Relaxed structures from a DFT study of these cases:
- Zn on In's site with added H near the interface of amorphous HfO2 on amorphous In2O3
- Zn on In's site near the interface of amorphous HfO2 on amorphous In2O3

They can include metastable forms and reference structures, such as a clean host or a free molecule. Learned potentials proposed many of the starting structures, and made any amorphous part.

A periodic cell (Hf40In51O158Zn, net moment 1 μB), relaxed in HSE06:
250
Lattice="11 0 0 0 11 0 0 0 26.2338" pbc="T T T"
O 10.896 9.53 0.05
Hf 7.716 8.198 0.25
O 5.833 9.54 0.238
Hf 5.455 5.639 0.293
O 9.514 7.217 0.304
O 0 4.569 0.37
In 9.841 0.275 0.62
O 1.069 0.881 0.569
O 3.785 6.603 0.589
O 7.752 0.885 0.714
In 1.732 5.752 0.754
O 2.717 3.735 0.993
O 2.8 9.743 1.135
In 5.746 0.435 1.362
In 0.764 2.933 1.411
In 4.352 8.412 1.516
O 3.794 1.351 1.585
O 6.421 7.296 1.647
O 8.673 9.38 1.698
O 9.912 1.995 1.897
In 7.969 2.939 2.014
In 10.709 8.408 1.974
O 5.553 4.745 2.064
O 1.473 7.317 2.195
In 2.143 0.209 2.472
O 6.125 2.131 2.581
In 4.202 3.197 2.644
O 0.984 4.776 2.836
O 8.293 4.823 2.916
O 0.251 10.206 3.121
O 5.671 10.27 3.149
O 1.357 1.996 3.29
In 6.577 5.997 3.413
In 7.487 9.275 3.36
O 4.231 7.703 3.491
In 10.163 5.364 3.615
O 10.021 7.455 3.757
In 10.282 1.5 3.933
In 2.404 6.582 3.878
O 8.263 2.131 4.068
O 3.472 4.669 4.133
In 6.338 1.067 4.493
O 7.208 7.639 4.485
O 2.708 10.608 4.491
O 4.29 2.2 4.553
In 1.607 3.678 4.616
O 10.467 3.484 4.771
O 7.964 10.573 4.862
In 4.291 9.167 5.009
In 0.866 9.674 5.106
O 6.413 5.117 5.374
O 2.299 8.114 5.437
In 8.299 3.619 5.557
O 1.262 5.641 5.557
In 8.986 7.521 5.643
O 10.712 0.501 5.678
O 9.229 5.494 5.686
In 4.797 3.841 5.771
In 3.213 1 6.038
O 5.125 10.962 5.978
O 6.65 2.499 6.147
O 1.792 2.608 6.413
O 10.399 8.896 6.456
In 9.02 10.55 6.613
O 4.792 8.16 6.782
In 10.78 4.869 6.982
In 6.019 6.433 7.109
In 2.576 6.717 7.052
O 4.184 5.33 7.165
O 7.676 7.848 7.24
O 4.224 2.432 7.383
O 9.646 3.04 7.396
In 0.348 1.534 7.518
O 1.918 10.918 7.476
In 5.972 1.315 7.695
O 7.45 10.808 7.938
O 1.57 4.971 8.128
O 10.177 6.414 8.277
In 5.941 9.26 8.264
O 10.176 0.009 8.383
In 2.915 3.523 8.514
O 7.356 5.013 8.534
In 0.323 9.129 8.58
O 1.729 7.627 8.684
O 4.691 10.932 8.834
In 8.344 6.976 9.051
O 5.986 7.366 9.162
In 8.665 3.339 9.307
O 1.518 2.074 9.357
In 2.67 0.228 9.472
O 6.606 2.293 9.482
In 0.679 5.935 9.749
O 9.569 8.765 9.718
O 10.412 4.229 9.932
In 8.688 10.714 9.969
O 4.04 4.124 10.103
In 6.029 4.468 10.065
O 6.731 9.859 10.334
O 1.382 9.889 10.36
O 9.309 1.688 10.635
In 5.673 0.658 10.663
In 0.355 2.826 11.105
O 8.021 7.055 11.123
Zn 6.064 7.745 11.08
O 3.701 0.871 11.197
O 7.754 4.079 11.277
O 0.392 7.084 11.448
O 1.608 4.683 11.473
O 5.683 5.806 11.671
In 9.621 8.18 11.828
In 3.634 5.169 11.931
In 1.83 8.616 11.904
O 3.351 7.246 12.148
O 8.893 10.159 12.12
O 6.683 0.972 12.403
In 8.22 2.418 12.398
In 7.669 5.669 12.676
O 1.105 1.689 12.772
O 10.189 3.642 12.849
In 3.202 1.889 12.88
O 5.855 8.579 12.889
In 0.211 5.486 12.979
O 4.427 3.482 13.053
O 0.127 8.967 13.305
O 9.443 6.719 13.43
In 7.094 10.17 13.355
O 3.044 9.345 13.492
In 10.204 10.76 13.664
O 9.254 1.542 14.025
Hf 4.248 7.808 13.992
O 7.157 3.305 14.136
O 3.985 5.751 14.153
O 1.443 4.118 14.278
Hf 0.141 2.661 14.53
O 6.686 5.839 14.469
O 3.754 0.984 14.644
O 8.775 9.376 14.727
Hf 5.327 4.167 14.767
O 0.754 6.486 14.805
In 2.262 10.51 14.945
O 6.915 0.308 15.199
O 0.5 0.585 15.152
Hf 10.406 7.939 15.188
O 5.972 8.323 15.175
Hf 2.417 5.483 15.523
Hf 7.949 2.206 15.646
O 9.655 3.595 15.668
O 1.078 8.968 15.779
O 3.546 3.78 15.924
O 3.263 7.363 15.923
O 9.061 6.471 16.187
Hf 4.921 0.659 16.314
O 5.903 2.622 16.289
Hf 7.017 6.794 16.261
O 3.73 9.961 16.431
O 9.224 0.817 16.627
O 0.945 2.522 16.576
O 5.631 5.347 16.636
Hf 8.132 10.107 16.598
O 9.822 8.952 17.003
Hf 9.343 4.755 17.274
Hf 2.367 8.601 17.289
Hf 0.145 0.906 17.446
O 1.881 5.138 17.425
O 7.082 8.493 17.359
O 8.018 3.253 17.5
O 6.359 10.985 17.589
O 3.632 1.261 17.721
Hf 2.594 3.151 17.676
Hf 6.228 4.047 17.997
O 1.333 10.369 18.027
O 0.801 7.474 18.128
O 7.577 5.686 18.189
O 4.406 3.535 18.574
O 10.636 4.508 18.729
O 8.525 10.174 18.825
O 10.048 1.597 19.039
O 1.47 1.713 18.969
Hf 10.232 8.634 18.993
Hf 6.519 9.704 19.112
O 3.171 9.034 19.196
Hf 2.897 0.15 19.405
Hf 1.274 5.853 19.355
O 5.831 7.887 19.502
O 2.133 3.912 19.658
O 3.199 6.277 19.664
O 9.01 7.32 19.808
O 4.937 10.722 19.939
Hf 0.219 2.989 20.134
O 6.163 4.503 20.09
Hf 7.141 6.441 20.23
Hf 8.944 0.573 20.425
O 10.543 10.028 20.399
Hf 4.106 3.697 20.542
O 7.217 1.81 20.601
O 0.449 7.554 20.609
Hf 4.027 7.713 20.586
O 3.67 1.725 20.791
O 7.195 10.261 21.034
O 0.293 4.982 21.153
O 1.985 10.75 21.244
O 9.592 2.493 21.328
O 8.461 5.176 21.267
Hf 5.64 0.797 21.544
O 5.481 6.663 21.578
Hf 7.464 3.517 21.815
Hf 9.896 6.59 21.864
Hf 0.88 9.152 21.854
O 1.103 2.517 21.977
O 3.218 4.737 21.987
O 7.832 7.598 22.004
O 5.394 2.877 22.136
O 2.763 8.073 22.118
O 9.272 0.169 22.385
O 10.015 8.564 22.69
O 4.27 10.97 22.744
Hf 2.507 1.118 22.818
Hf 8.035 9.588 22.898
Hf 1.329 4.496 22.996
O 6.486 4.802 23.2
O 0.643 6.501 23.181
Hf 10.246 1.806 23.262
Hf 6.527 6.815 23.418
O 6.785 0.323 23.506
O 8.223 2.776 23.484
Hf 4.452 4.433 23.63
O 6.156 8.85 23.617
O 0.828 0.583 23.742
O 3.028 2.851 23.824
O 9.214 6.298 23.914
O 1.153 9.029 23.919
O 10.763 3.68 23.962
O 4.619 6.447 24.111
Hf 2.623 7.32 24.107
O 2.526 5.251 24.448
Hf 5.037 10.327 24.55
Hf 10.461 7.896 24.747
O 8.565 9.038 24.816
O 3.146 0.484 24.874
O 3.518 8.965 24.934
O 9.403 1.137 25.003
Hf 7.471 1.782 25.091
In 9.431 4.736 25.3
O 4.975 3.954 25.533
O 6.91 6.597 25.46
O 5.505 1.183 25.556
O 1.236 7.296 25.647
Hf 1.806 10.158 25.602
In 3.57 2.297 25.881
O 7.923 3.562 26.15

A periodic cell (Hf40In51O158Zn, charge -1), relaxed in HSE06:
250
Lattice="11 0 0 0 11 0 0 0 26.2338" pbc="T T T"
O 10.885 9.527 0.032
O 9.52 7.173 0.242
Hf 7.698 8.195 0.201
O 5.899 9.513 0.163
Hf 5.526 5.591 0.345
O 0.04 4.585 0.39
In 9.861 0.285 0.624
O 1.066 0.86 0.589
In 1.81 5.751 0.625
O 3.872 6.579 0.605
O 7.761 0.896 0.734
O 2.733 3.719 0.998
O 2.837 9.695 1.14
In 5.755 0.375 1.363
In 0.782 2.946 1.442
O 3.801 1.32 1.596
In 4.42 8.394 1.592
O 6.469 7.231 1.651
O 8.657 9.318 1.676
O 9.906 2.011 1.922
In 10.694 8.33 1.931
In 7.935 2.902 2.058
O 5.604 4.623 2.09
O 1.467 7.243 2.131
In 2.131 0.164 2.467
O 6.143 1.981 2.677
In 4.222 3.099 2.698
O 1.005 4.741 2.905
O 8.291 4.801 2.899
O 5.521 9.963 2.95
O 0.233 10.138 3.051
O 1.361 1.956 3.291
In 7.423 9.173 3.301
In 6.545 5.92 3.46
O 4.232 7.482 3.503
In 10.15 5.304 3.638
In 2.351 6.453 3.828
O 10.042 7.408 3.763
In 10.273 1.521 3.948
O 8.253 2.138 4.163
O 3.508 4.523 4.16
O 7.194 7.573 4.488
O 2.658 10.537 4.474
In 6.344 1.007 4.639
O 4.334 2.051 4.623
In 1.621 3.603 4.661
O 10.487 3.461 4.815
O 7.904 10.516 4.77
In 4.212 9.008 4.962
In 0.802 9.584 5.022
O 6.42 5.003 5.415
O 2.232 8.041 5.359
O 10.697 0.459 5.645
O 1.323 5.572 5.586
In 8.959 7.481 5.643
In 8.269 3.578 5.677
O 9.224 5.458 5.702
In 4.808 3.694 5.834
O 5.082 10.706 5.95
In 3.227 0.844 6.078
O 6.623 2.401 6.287
O 1.833 2.503 6.417
O 10.345 8.882 6.418
In 8.99 10.551 6.551
O 4.67 7.92 6.732
In 10.802 4.868 6.993
In 2.653 6.69 7.032
O 4.174 5.14 7.22
In 6.009 6.281 7.192
O 7.621 7.827 7.227
O 9.671 3.032 7.402
In 0.348 1.504 7.516
O 4.189 2.236 7.487
O 1.873 10.833 7.507
O 7.393 10.799 7.794
In 5.975 1.311 7.998
O 1.581 4.945 8.141
In 5.939 9.181 8.087
O 10.132 0.005 8.343
O 10.189 6.426 8.257
In 2.943 3.512 8.532
O 7.377 5.06 8.548
In 0.351 9.133 8.535
O 1.745 7.611 8.632
O 4.684 10.755 8.943
In 8.363 7.011 9.043
O 5.883 7.312 9.111
In 8.703 3.325 9.322
O 1.513 2.065 9.365
In 2.647 0.231 9.471
O 6.787 2.424 9.497
In 0.704 5.959 9.737
O 9.618 8.751 9.704
O 10.425 4.241 9.914
In 8.706 10.699 9.963
O 4.08 4.095 10.121
In 6.081 4.417 10.115
O 6.9 9.655 10.078
O 1.35 9.877 10.335
O 9.332 1.636 10.691
Zn 6.073 7.625 11.013
In 5.407 10.698 11.039
In 0.332 2.866 11.137
O 8.046 6.995 11.121
O 3.617 0.666 11.278
O 7.801 4.013 11.335
O 1.631 4.719 11.437
O 0.399 7.111 11.439
O 5.724 5.78 11.718
In 9.617 8.191 11.814
In 3.65 5.189 11.914
In 1.81 8.663 11.917
O 3.307 7.251 12.146
O 8.812 10.11 12.15
In 7.969 2.2 12.31
O 6.552 0.695 12.41
O 5.537 8.951 12.404
In 7.812 5.577 12.696
O 1.133 1.754 12.773
In 3.237 1.888 12.849
O 10.244 3.759 12.862
O 4.4 3.509 13.036
In 0.284 5.559 12.982
O 0.112 9.024 13.302
O 9.475 6.779 13.445
O 3.011 9.398 13.497
In 7.04 9.953 13.545
In 10.152 10.805 13.645
O 9.234 1.607 13.95
Hf 4.278 7.877 13.921
O 7.054 3.14 14.046
O 4.065 5.808 14.148
O 1.481 4.183 14.292
Hf 0.134 2.743 14.489
O 6.849 5.651 14.496
O 3.767 1.041 14.652
Hf 5.341 4.172 14.738
O 0.791 6.551 14.816
O 6.081 8.241 14.827
O 8.788 9.412 14.775
In 2.252 10.589 14.936
O 0.475 0.646 15.131
Hf 10.424 7.987 15.194
O 6.916 0.321 15.251
Hf 2.473 5.547 15.508
Hf 7.959 2.256 15.618
O 9.626 3.664 15.63
O 1.088 9.036 15.77
O 3.564 3.827 15.919
O 3.291 7.447 15.873
Hf 6.969 6.918 16.135
O 9.053 6.575 16.184
Hf 4.94 0.716 16.321
O 5.911 2.691 16.289
O 3.746 10.031 16.426
O 9.235 0.899 16.613
O 0.94 2.589 16.561
O 5.617 5.462 16.61
Hf 8.156 10.176 16.648
O 9.862 9.043 17.02
Hf 9.318 4.842 17.244
O 7.078 8.575 17.325
Hf 2.387 8.659 17.253
Hf 0.152 0.969 17.424
O 1.917 5.209 17.411
O 8.005 3.332 17.469
O 6.363 0.077 17.641
O 3.646 1.329 17.728
Hf 2.595 3.21 17.658
Hf 6.216 4.143 17.956
O 1.359 10.439 18.003
O 0.816 7.531 18.11
O 7.581 5.743 18.195
O 4.397 3.626 18.56
O 10.631 4.572 18.697
O 8.53 10.224 18.838
O 10.047 1.645 19.034
O 1.466 1.771 18.956
Hf 10.25 8.681 18.989
Hf 6.518 9.748 19.107
O 3.171 9.075 19.169
Hf 1.274 5.905 19.33
Hf 2.898 0.204 19.383
O 5.837 7.925 19.471
O 2.122 3.965 19.647
O 3.203 6.307 19.67
O 9.027 7.364 19.807
O 4.923 10.738 19.956
Hf 0.211 3.046 20.117
O 6.166 4.537 20.077
Hf 7.151 6.473 20.19
Hf 8.942 0.626 20.424
O 10.557 10.081 20.39
Hf 4.102 3.761 20.527
Hf 4.035 7.765 20.55
O 7.214 1.85 20.611
O 0.461 7.6 20.591
O 3.685 1.782 20.76
O 7.191 10.305 21.031
O 0.281 5.028 21.145
O 1.993 10.808 21.229
O 9.589 2.545 21.327
O 8.455 5.218 21.258
Hf 5.625 0.844 21.532
O 5.484 6.692 21.533
Hf 7.454 3.562 21.811
Hf 9.894 6.631 21.842
Hf 0.887 9.205 21.83
O 1.101 2.577 21.969
O 3.199 4.767 22.002
O 7.832 7.636 21.994
O 5.38 2.926 22.133
O 2.773 8.138 22.077
O 9.267 0.212 22.382
O 10.021 8.603 22.667
O 4.267 0.036 22.752
Hf 2.487 1.158 22.819
Hf 8.032 9.622 22.882
Hf 1.313 4.532 22.997
O 6.475 4.836 23.194
O 0.673 6.553 23.159
Hf 10.231 1.859 23.264
Hf 6.489 6.852 23.372
O 6.787 0.351 23.524
O 8.197 2.797 23.483
Hf 4.447 4.451 23.629
O 6.146 8.884 23.577
O 0.805 0.64 23.716
O 3.027 2.872 23.838
O 9.256 6.321 23.89
O 1.162 9.085 23.886
O 10.747 3.731 23.975
O 4.575 6.482 24.012
Hf 2.629 7.357 24.041
O 2.498 5.28 24.488
Hf 5.041 10.348 24.539
Hf 10.474 7.929 24.708
O 8.573 9.047 24.792
O 3.124 0.484 24.892
O 3.532 8.975 24.897
O 9.402 1.177 25.017
Hf 7.473 1.811 25.103
In 9.436 4.815 25.359
O 6.885 6.597 25.422
O 4.984 3.965 25.525
O 5.506 1.189 25.586
O 1.278 7.381 25.619
Hf 1.829 10.112 25.628
In 3.576 2.293 25.889
O 7.916 3.597 26.177

A periodic cell (Hf40In51O158Zn, charge -1), relaxed in HSE06:
250
Lattice="11 0 0 0 11 0 0 0 26.2338" pbc="T T T"
O 10.899 9.532 0.052
Hf 7.718 8.198 0.241
O 5.832 9.546 0.241
Hf 5.451 5.643 0.28
O 9.514 7.217 0.303
O 10.991 4.57 0.371
In 9.836 0.273 0.62
O 1.067 0.886 0.57
O 3.782 6.605 0.59
O 7.748 0.887 0.716
In 1.729 5.749 0.746
O 2.71 3.736 0.993
O 2.798 9.747 1.135
In 5.742 0.44 1.362
In 0.756 2.935 1.41
In 4.351 8.416 1.508
O 3.791 1.356 1.587
O 6.421 7.304 1.644
O 8.678 9.383 1.688
O 9.905 1.994 1.899
In 7.965 2.949 2.009
In 10.711 8.407 1.968
O 5.553 4.75 2.057
O 1.474 7.314 2.191
In 2.139 0.213 2.47
O 6.123 2.136 2.581
In 4.2 3.206 2.64
O 0.982 4.773 2.832
O 8.293 4.837 2.902
O 0.257 10.199 3.119
O 5.669 10.271 3.146
O 1.35 1.996 3.29
In 7.488 9.28 3.345
In 6.577 6.007 3.406
O 4.235 7.707 3.483
In 10.163 5.363 3.614
O 10.026 7.453 3.751
In 10.273 1.506 3.935
In 2.408 6.587 3.873
O 8.259 2.155 4.069
O 3.469 4.682 4.128
In 6.345 1.077 4.49
O 4.278 2.217 4.548
O 7.218 7.648 4.478
O 2.712 10.612 4.486
In 1.607 3.68 4.615
O 10.467 3.488 4.769
O 7.998 10.595 4.818
In 4.304 9.176 4.999
In 0.878 9.676 5.105
O 6.416 5.132 5.367
O 2.311 8.114 5.433
In 8.296 3.631 5.568
O 1.256 5.643 5.554
In 8.993 7.525 5.638
O 10.725 0.508 5.673
O 9.235 5.497 5.689
In 4.797 3.854 5.767
In 3.215 1.006 6.035
O 5.127 10.98 5.956
O 6.637 2.519 6.137
O 1.79 2.608 6.409
O 10.41 8.897 6.445
In 9.036 10.553 6.59
O 4.829 8.184 6.764
In 10.78 4.867 6.993
In 2.569 6.707 7.043
In 6.026 6.445 7.114
O 4.191 5.348 7.152
O 7.696 7.853 7.239
O 4.223 2.445 7.378
O 9.643 3.038 7.391
In 0.356 1.532 7.524
O 1.925 10.916 7.471
In 5.973 1.331 7.692
O 7.454 10.841 7.854
O 1.579 4.967 8.124
In 5.982 9.281 8.244
O 10.184 6.412 8.285
O 10.189 0.002 8.378
In 2.913 3.513 8.531
O 7.359 5.016 8.533
In 0.339 9.126 8.591
O 1.736 7.621 8.672
O 4.695 10.939 8.819
In 8.35 6.983 9.06
O 5.994 7.381 9.149
In 8.674 3.338 9.313
O 1.523 2.061 9.357
In 2.682 0.215 9.477
O 6.616 2.299 9.476
O 9.593 8.761 9.722
In 0.694 5.932 9.758
O 10.436 4.214 9.907
In 8.73 10.722 9.979
O 4.045 4.13 10.101
In 6.039 4.445 10.069
O 6.798 9.914 10.233
O 1.409 9.868 10.369
O 9.334 1.689 10.637
In 5.687 0.641 10.659
In 0.359 2.824 11.117
O 8.023 7.057 11.122
Zn 6.005 7.705 11.062
O 3.716 0.88 11.189
O 7.776 4.063 11.271
O 1.611 4.675 11.468
O 0.406 7.079 11.453
O 5.703 5.771 11.673
In 9.632 8.175 11.835
In 3.639 5.171 11.943
In 1.867 8.595 11.932
O 3.394 7.236 12.101
O 8.893 10.147 12.128
O 6.699 0.945 12.392
In 8.22 2.398 12.405
In 7.686 5.661 12.671
O 5.782 8.668 12.718
O 1.117 1.69 12.776
O 10.189 3.638 12.846
In 3.21 1.878 12.886
In 0.219 5.481 12.99
O 4.418 3.482 13.055
O 0.134 8.962 13.31
O 9.452 6.711 13.426
In 7.065 10.125 13.356
O 3.068 9.316 13.524
In 10.184 10.737 13.691
O 9.265 1.536 14.03
Hf 4.366 7.822 14.005
O 7.132 3.232 14.126
O 4.015 5.763 14.167
O 1.443 4.115 14.277
Hf 0.139 2.658 14.538
O 6.733 5.747 14.476
O 3.755 0.966 14.646
O 8.757 9.347 14.731
Hf 5.336 4.153 14.771
O 0.751 6.478 14.815
In 2.253 10.488 14.94
O 6.903 0.286 15.198
O 0.497 0.575 15.158
Hf 10.396 7.922 15.209
O 5.887 8.214 15.257
Hf 2.43 5.493 15.526
Hf 7.945 2.193 15.653
O 9.646 3.599 15.663
O 1.072 8.957 15.786
O 3.539 3.771 15.925
O 3.233 7.337 15.979
O 9.051 6.507 16.196
Hf 6.928 6.86 16.233
Hf 4.912 0.641 16.318
O 5.896 2.606 16.304
O 3.679 9.982 16.475
O 9.207 0.804 16.631
O 0.934 2.508 16.579
O 5.615 5.347 16.643
Hf 8.115 10.084 16.599
O 9.853 9.008 17.009
Hf 9.318 4.787 17.258
Hf 2.357 8.586 17.292
Hf 0.126 0.889 17.447
O 1.869 5.126 17.425
O 8.009 3.262 17.488
O 7.223 8.467 17.487
O 6.343 10.939 17.585
O 3.634 1.267 17.734
Hf 2.586 3.146 17.668
Hf 6.222 4.052 17.996
O 0.772 7.464 18.13
O 1.298 10.357 18.065
O 7.571 5.669 18.231
O 4.392 3.549 18.575
O 10.614 4.514 18.723
O 8.539 10.213 18.851
O 10.038 1.603 19.042
O 1.46 1.707 18.97
Hf 10.227 8.652 18.991
Hf 6.543 9.684 19.119
O 3.147 9.02 19.22
Hf 1.256 5.85 19.343
Hf 2.888 0.141 19.394
O 5.81 7.882 19.52
O 2.116 3.907 19.661
O 3.186 6.259 19.671
O 9.024 7.32 19.833
O 4.933 10.716 19.929
Hf 0.208 2.992 20.122
O 6.148 4.496 20.103
Hf 7.141 6.435 20.209
Hf 8.942 0.581 20.433
O 10.541 10.031 20.419
Hf 4.091 3.705 20.537
O 7.21 1.814 20.608
O 0.456 7.56 20.615
Hf 4.014 7.7 20.587
O 3.669 1.726 20.788
O 7.186 10.267 21.051
O 0.279 4.989 21.153
O 9.589 2.502 21.333
O 8.442 5.186 21.285
O 1.987 10.753 21.251
Hf 5.622 0.798 21.52
O 5.475 6.646 21.588
Hf 7.447 3.522 21.819
Hf 9.888 6.603 21.852
Hf 0.88 9.153 21.851
O 1.096 2.521 21.979
O 3.206 4.741 21.994
O 7.825 7.615 22.005
O 5.38 2.881 22.14
O 2.768 8.07 22.132
O 9.268 0.176 22.399
O 10.015 8.569 22.695
O 4.275 10.977 22.748
Hf 2.503 1.122 22.813
Hf 8.031 9.592 22.902
Hf 1.318 4.506 22.991
O 6.482 4.793 23.223
O 0.636 6.507 23.187
Hf 10.246 1.812 23.261
Hf 6.526 6.812 23.405
O 6.789 0.318 23.531
O 8.219 2.776 23.486
Hf 4.445 4.432 23.627
O 6.156 8.845 23.634
O 0.829 0.589 23.749
O 3.025 2.851 23.828
O 9.206 6.305 23.913
O 1.153 9.032 23.922
O 10.758 3.687 23.965
O 4.619 6.443 24.126
Hf 2.624 7.322 24.11
O 2.516 5.253 24.452
Hf 5.04 10.333 24.55
Hf 10.461 7.895 24.742
O 8.573 9.048 24.822
O 3.146 0.485 24.875
O 3.518 8.966 24.94
O 9.407 1.149 25.011
Hf 7.47 1.778 25.087
In 9.421 4.74 25.296
O 4.964 3.956 25.537
O 6.912 6.599 25.458
O 5.5 1.19 25.562
O 1.234 7.299 25.65
Hf 1.805 10.16 25.597
In 3.564 2.299 25.88
O 7.916 3.567 26.15

A periodic cell (Hf40In51O158Zn, charge +3, net moment 2 μB), relaxed in HSE06:
250
Lattice="11 0 0 0 11 0 0 0 26.2338" pbc="T T T"
O 10.862 9.452 0.076
Hf 5.519 5.466 0.316
O 9.509 7.152 0.347
Hf 7.698 8.09 0.263
O 5.817 9.423 0.286
O 10.987 4.471 0.446
In 1.821 5.552 0.5
O 1.059 0.782 0.58
O 3.83 6.409 0.607
In 9.824 0.189 0.651
O 7.755 0.788 0.757
O 2.707 3.597 1.009
O 2.705 9.59 1.183
In 0.757 2.774 1.308
In 5.775 0.285 1.442
In 4.318 8.285 1.388
O 3.822 1.237 1.659
O 6.438 7.115 1.661
O 8.564 9.229 1.813
O 9.898 1.906 1.952
In 7.946 2.812 2.036
In 10.598 8.335 1.971
O 5.631 4.501 2.061
O 1.396 7.125 2.096
In 2.112 0.151 2.468
O 6.174 1.924 2.726
O 8.41 4.753 2.717
In 4.268 3.023 2.765
O 1.097 5.044 2.916
O 0.236 10.126 3.073
O 1.361 2.033 3.247
In 6.712 5.789 3.317
O 5.621 10.107 3.254
O 4.144 7.628 3.377
In 7.43 9.102 3.513
In 10.147 5.321 3.613
In 2.445 6.495 3.875
O 10.069 7.433 3.853
In 10.3 1.578 3.993
O 8.288 2.176 4.229
O 3.579 4.536 4.226
O 2.618 10.687 4.547
In 1.715 3.626 4.643
O 7.207 7.376 4.589
In 6.346 0.982 4.684
O 4.359 2.064 4.742
O 10.617 3.546 4.818
In 4.159 9.18 4.789
O 7.882 10.484 4.967
In 0.785 9.685 5.059
O 6.44 4.85 5.27
O 2.227 8.128 5.32
O 9.175 5.433 5.623
O 1.444 5.612 5.643
O 10.65 0.543 5.718
In 8.253 3.531 5.791
In 9.227 7.463 5.84
In 4.826 3.711 5.984
O 5.058 10.7 6.085
In 3.231 0.908 6.241
O 6.642 2.312 6.405
O 1.827 2.595 6.463
In 6.253 6.575 6.458
O 4.679 7.973 6.527
O 10.423 9.02 6.528
In 8.937 10.567 6.72
In 10.846 4.866 6.877
In 2.677 6.809 7.017
O 7.629 8.078 7.134
O 4.431 5.433 7.353
In 0.312 1.636 7.54
O 9.612 3.227 7.528
O 4.177 2.416 7.604
O 1.86 10.99 7.679
In 5.649 9.388 7.822
O 10.044 6.519 8.004
In 5.973 1.361 8.183
O 1.572 5.028 8.197
O 7.385 10.745 8.16
O 10.096 0.209 8.415
O 7.283 5.492 8.434
O 1.667 7.747 8.55
In 0.482 9.454 8.589
In 2.851 3.553 8.709
O 4.618 10.884 8.856
In 8.306 7.348 8.999
In 5.434 5.763 9.346
O 5.855 7.883 9.288
O 1.407 2.183 9.415
O 6.635 2.801 9.431
In 8.461 3.834 9.44
In 0.519 6.191 9.545
In 2.818 0.437 9.702
O 9.65 8.957 9.675
In 8.693 0.043 10.012
O 4.189 4.302 10.126
O 10.229 4.629 10.194
O 1.52 10.027 10.436
O 9.318 2.023 10.662
O 6.72 0.316 10.842
In 0.261 2.941 11.075
O 3.535 7.288 11.092
O 8.024 7.288 11.055
O 3.677 1.656 11.199
In 5.483 2.783 11.167
Zn 5.42 8.168 11.16
O 0.491 7.143 11.371
O 7.384 4.228 11.485
O 5.551 6.132 11.515
O 1.653 4.623 11.56
In 9.706 8.303 11.757
In 1.979 8.578 11.809
In 3.564 5.349 11.992
O 8.904 10.275 12.045
O 6.746 1.134 12.065
In 8.385 2.696 12.489
In 7.569 6.011 12.605
O 0.859 1.566 12.74
In 0.159 5.547 12.84
O 10.225 3.717 12.936
O 5.758 8.796 12.915
O 4.557 3.614 12.966
In 2.898 2.248 13.076
O 0.219 9.032 13.207
O 9.463 6.827 13.343
In 7.144 10.244 13.258
O 3.104 9.046 13.449
In 10.34 10.87 13.482
O 9.246 1.536 14.022
O 3.913 6.036 14.034
O 7.106 3.172 14.167
O 1.678 3.808 14.197
O 6.67 5.84 14.435
O 3.647 0.971 14.542
Hf 0.127 2.613 14.595
Hf 4.49 8.057 14.599
O 8.862 9.362 14.621
O 0.758 6.33 14.694
Hf 5.444 4.179 14.809
In 2.231 10.393 14.751
O 6.893 0.284 15.073
Hf 10.427 7.934 15.117
O 0.516 0.519 15.155
Hf 2.44 5.442 15.476
O 6.251 8.331 15.474
Hf 7.966 2.099 15.69
O 9.636 3.529 15.677
O 1.176 8.811 15.678
O 3.637 3.806 15.867
O 3.868 9.692 15.991
Hf 4.915 0.574 16.18
O 9.149 6.408 16.172
O 3.368 7.157 16.208
O 5.916 2.514 16.304
Hf 7.128 6.763 16.36
Hf 8.093 9.94 16.481
O 9.177 0.683 16.601
O 0.913 2.458 16.586
O 5.753 5.252 16.634
O 9.915 8.979 16.919
Hf 9.362 4.678 17.3
Hf 2.318 8.508 17.32
Hf 0.134 0.794 17.417
O 1.832 5.023 17.351
O 6.285 10.706 17.432
O 8.044 3.147 17.534
O 3.621 1.084 17.583
Hf 2.6 3.082 17.642
O 7.485 8.306 17.634
O 1.416 10.32 17.926
Hf 6.259 3.931 18.023
O 0.782 7.415 18.103
O 7.637 5.571 18.232
O 4.418 3.373 18.551
O 10.644 4.426 18.747
O 8.546 10.19 18.819
O 1.514 1.64 18.929
Hf 10.13 8.556 18.945
O 10.086 1.512 19.035
O 3.212 8.993 19.139
Hf 6.58 9.617 19.094
Hf 1.258 5.775 19.343
Hf 2.928 0.095 19.392
O 5.83 7.822 19.487
O 2.147 3.844 19.618
O 3.182 6.211 19.623
O 9.02 7.221 19.876
O 4.975 10.686 19.889
Hf 0.242 2.893 20.129
O 6.136 4.428 20.082
Hf 7.138 6.364 20.238
O 10.553 9.92 20.342
Hf 8.959 0.51 20.431
Hf 4.103 3.623 20.525
Hf 4.028 7.642 20.544
O 7.227 1.741 20.611
O 0.447 7.451 20.581
O 3.681 1.649 20.776
O 7.201 10.184 21.047
O 0.3 4.882 21.154
O 1.982 10.674 21.223
O 9.618 2.402 21.339
O 8.449 5.088 21.282
Hf 5.64 0.719 21.518
O 5.459 6.585 21.55
Hf 7.459 3.438 21.841
Hf 0.866 9.062 21.806
Hf 9.901 6.496 21.856
O 1.119 2.429 21.981
O 3.203 4.643 21.999
O 7.813 7.5 22.039
O 5.386 2.805 22.133
O 2.768 8.026 22.075
O 9.3 0.065 22.392
O 10.01 8.464 22.682
Hf 2.504 1.029 22.823
O 4.281 10.903 22.754
Hf 8.034 9.498 22.904
Hf 1.323 4.4 22.993
O 0.694 6.424 23.146
O 6.474 4.726 23.213
Hf 10.251 1.709 23.276
Hf 6.453 6.751 23.405
O 6.793 0.241 23.545
O 8.227 2.69 23.504
Hf 4.452 4.319 23.62
O 6.139 8.777 23.635
O 0.841 0.512 23.782
O 3.041 2.745 23.843
O 1.141 8.958 23.893
O 10.784 3.578 24.002
O 9.293 6.193 23.956
O 4.552 6.353 24.045
Hf 2.604 7.246 24.039
O 2.478 5.155 24.514
Hf 5.03 10.256 24.553
Hf 10.449 7.812 24.742
O 8.557 8.94 24.833
O 3.152 0.373 24.916
O 9.406 1.061 25.036
O 3.51 8.856 24.963
Hf 7.47 1.675 25.1
In 9.424 4.612 25.319
O 6.878 6.514 25.447
O 4.98 3.836 25.523
O 5.516 1.061 25.63
O 1.248 7.25 25.636
Hf 1.784 10.042 25.587
In 3.61 2.18 25.91
O 7.892 3.468 26.17
